Compound & System & Method & Remark & Defect level (+2/0) above EV of a-In2O3 [eV] \\
\hline
vacant O site with NH introduced, near the interface of amorphous HfO2 on amorphous In2O3 & 6.5 Å into the a-In2O3 from interface 1 & HSE06 hybrid DFT & one site in one model; the glass itself may hold the carrier; the passivant doesn't stay bonded at the defect; this method missed its lab check & 1.45 \\